Computed values

Compound  Case  Functional  Remark  Result
orthorhombic Hf0.5Zr0.5O2 between TiN(111) electrodes with 5.6 more O per nm²  La on Zr's site (2.9 Å into the orthorhombic Hf0.5Zr0.5O2 from the electrode's outer plane that the polarization points away from; nearest its centre are La at 0.0 Å, O at 2.2 Å and O at 2.3 Å) in a stack  PBEsol on r2SCAN geometries  atoms' shifts narrowly missed their lab check; one small model of the interface; the oxide has a head-to-head domain wall  initial-state O 1s XPS shift produced by the defect at a single atomic site 2.2 Å from its center -0.38 eV; initial-state O 1s XPS shift produced by the defect at a single atomic site 2.3 Å from its center -0.34 eV; initial-state O 1s core-level shift (CLS) in binding energy due to the defect for a single atom at 2.4 Å from its centre (3rd highest in value of 3 inequivalent sites there) -0.38 eV; defect-induced O 1s BE shift without final-state effects (one atom 2.4 Å from the defect center, 2nd highest signed value of the 3 site types there) -0.32 eV; change in O 1s binding energy on introducing the defect (initial-state model, single-atom value, highest among 3 kinds of site 2.4 Å from the defect centre) -0.24 eV; initial-state O 1s XPS shift produced by the defect at a single atomic site 2.5 Å from its center -0.24 eV
aqueous cleavage of the Si-Ge bond of Si(OH)2-Ge on an edge of a ten-atom cage cut from silicon and capped with H, as on a (100) face, with Si elsewhere (a cluster model of SiGe) by OH⁻  3 further explicit waters, etchant at 1 mol/L, associative path  r2SCAN-D4/SMD//B3LYP-D4  this method missed its lab check; the change with temperature is unreliable; ωB97M-V's barriers for Ge and SiGe are far above those from measured etch rates  common logarithm of the transition-state theory (TST) rate per bond per second in 1 molar etchant at 80 °C 3.6
chlorinated α-Al2O3(0001), with 5.1 terminal Cl and 5.1 bridging OH per nm²  reaction O-H* + AlMe3 → O-AlMe2* + CH4 (first ligand exchange), 1.37 nm² cell  rev-vdW-DF2//r2SCAN+rVV10  not checked against measurements  adsorption energy E_ads of the reactant (negative = exothermic) -0.48 eV; ΔE from infinitely separated reactants to infinitely separated products -1.83 eV; energy of reaction with all products still adsorbed, relative to the isolated reactants -1.93 eV; energy cost of releasing the product molecule from the surface into the gas phase 0.09 eV
SiO2 on 4H-SiC(1-100)  Si atom (bonded to 4 C at 1.84 to 1.93 Å; 2.1 Å from the defect's centre; 1.1 Å into the 4H-SiC from the interface) at interstitial H (charge -1; 1.7 Å into the 4H-SiC from the interface) in a stack  PBEsol ΔSCF on HSE06 geometries  atoms' shifts narrowly missed their lab check; one small model of the interface; the frozen core made Si's shifts 12% too large in test molecules  Si 2p binding energy shift with respect to the average in the interior of defect-free 4H-SiC -0.46 eV; Si 2p core-level shift in the initial-state approximation, relative to the average for atoms inside the 4H-SiC in the absence of the defect -0.61 eV; Si 2p final-state shift with respect to the mean line in the interior of pristine 4H-SiC 0.15 eV
HfO₂-on-silicon system with (001) substrate orientation  O atom (bonded to 3 Hf at 2.04 to 2.07 Å; 2.6 Å from the defect's centre; 3.6 Å into the amorphous HfO2 from the interface) at an O vacancy (charge 0; 5.3 Å into the amorphous HfO2 from the interface) in a stack  r2SCAN ΔSCF on HSE06 geometries  atoms' shifts narrowly missed their lab check; one small model of the interface  O 1s core-level shift relative to the same atom in the defect-free structure 0.05 eV
initially bare anatase TiO₂(001) after replacing 5.5 O per nm² with S  reaction O(surface) + H2S(g) → S(surface) + H2O(g), 1.28 nm² cell  r2SCAN+rVV10  not checked against measurements; the starting surface has a lower form  average reaction energy from 3.1 per nm² to this coverage 0.06 eV
wurtzite GaN  complex of a Ca-on-Ga substitution and a Cd-on-Ga substitution, charge +1, spin 3/2, about C1 symmetry, nucleus: Ga with 4 N at 1.91 to 1.95 Å, 4.09 Å from the atom with the most spin  r2SCAN on HSE06 geometries  a state with opposed spins is lower; the ground state is unsure  e²qQ/h for ⁶⁹Ga -8.45 MHz; net spin within the atom's Voronoi cell -0.005 electrons
β-Ga₂O₃  complex of the Ga vacancy and H in an interstitial position, on the Ga site with 4 O neighbours at a mean 1.84 Å, net spin 1 μB at charge -1 and 0 μB at charge -2, in a metastable form at charge -1  HSE06 + one-dimensional multiphonon theory  the carrier changes its orbital on the way; the host also self-traps holes; from an extrapolated curve; near or past the s-wave limit, so it only shows fast capture; such values missed their lab check badly, and real capture can be far faster  direct non-radiative multiphonon capture cross-section for holes at room temperature, defect initially in charge state -2 4.8e-14 cm²; direct non-radiative multiphonon capture cross-section for holes at 150 K, defect initially in charge state -2 8.2e-14 cm²; direct non-radiative multiphonon capture cross-section for holes at 450 K, defect initially in charge state -2 3.6e-14 cm²; direct multiphonon hole capture coefficient at room temperature for the defect in charge state -2 2.9e-07 cm³/s; Ea(σp) near 300 K, q = -2 before capture -0.02 eV